{"compound": "the gas-phase ion-pair formation e⁻ + ZnCl(NSi2H6) → Zn(NSi2H6)⁺ + Cl⁻ + e⁻", "method": "CCSD(T)//ωB97X-D3(BJ)", "remark": "not checked against measurements", "minimum energy thermochemically required for the reaction at 0 K [eV]": 9.19}
{"compound": "gas-phase dissociative ionization e⁻ + SbH2Et → SbHEt + H⁺ + 2 e⁻", "method": "PBE0-D3(BJ)//ωB97X-D3(BJ)", "remark": "not checked against measurements", "minimum energy thermochemically required for the reaction at 0 K [eV]": 16.36}
{"compound": "gas-phase dissociative ionization e⁻ + WCp2H2 → WCpH2 + Cp⁺ + 2 e⁻", "method": "B2GP-PLYP-D3(BJ)//ωB97X-D3(BJ)", "remark": "not checked against measurements; a ground state's spin is unsure", "minimum energy thermochemically required for the reaction at 0 K [eV]": 14.10}
{"compound": "gas-phase dissociative ionization e⁻ + MgCl(OSiMe3) → MgCl + OSiMe3⁺ (rearranged) + 2 e⁻", "method": "PBE0-D3(BJ)//ωB97X-D3(BJ)", "remark": "not checked against measurements", "minimum energy thermochemically required for the reaction at 0 K [eV]": 10.70}